Computed values

crystal, symmetry, case, functional, remark, result
MnBiS2Cl, Pnma, -, GGA-PBEsol, not the ground state, largest local magnetic moment (spin contribution) 4.305 μB
barium manganese fluoride (BaMnF4), Cmc21, "(010) facet, 22.6 Å thin film", HSEsol, not the ground state, largest local magnetic moment (spin contribution) 4.419 μB
KGeTe3, P-1, "(001) facet, 19.6 Å thin film", DFT-LDA, -, VBM depth below vacuum 3.97 eV
Nb2Ta3Al, R-3m, -, mBEEF, -, calculated VBM–CBM gap 0.00 eV
Sr2MgS2I2, I4/mmm, -, r²SCAN, -, C33 52.98 GPa; C44 13.19 GPa; VRH Poisson's ratio 0.275; longitudinal acoustic velocity (polycrystalline average) 3.925 km/s; polycrystalline transverse sound velocity 2.187 km/s; Debye temperature derived from elastic moduli 234.3 K
Hf3Ta2Ge3, P63/mcm, "Sn substituting for Ge, 1 in 12", PET-MAD-S 1.6 (machine-learned potential), -, substitution energy 1.18 eV
La2Au4AgGe3, P-4m2, "neutral Ge-on-Au antisite (site 2 of 3), 30-atom cell", r²SCAN, -, mean radial displacement of the defect's first coordination shell (positive outward) 0.033 angstrom; greatest distance moved by any host atom 0.141 angstrom
ordered Ta0.5Nb0.5C, P-6m2, "boron on the carbon site (next to 3 Nb and 2 Ta), 1/16 substitution", HISS, doubtful, electronic density of states near the Fermi level (within about 0.4 eV) 0.295 states/eV per atom
TaNbO5, C2, "H substituting for O (site 1 of 6), 1 in 20", HSE, doubtful: the result may have an error that comes from the set-up or the analysis, largest local magnetic moment (spin contribution) 0.412 μB
Mg2Cd3S3Se2, Imm2, "chlorine on the sulfur site (site 2 of 3), 1/9 substitution", r²SCAN, -, lattice constant a 4.202 angstrom; cell length b 4.232 angstrom; c lattice constant 29.40 angstrom; average of the 4 shortest interatomic distances from the doping site 2.728 angstrom; volumetric strain based on volume per atom 2.172 %
VInF3, C2/m, -, vdW-DF, -, magnetic moment 0.50 μB per atom
rutile GeO2, P42/mnm, "Be substituting for Ge, 1 in 8", mBEEF, doubtful: it includes the strain energy of another functional's geometry, substitution energy 3.15 eV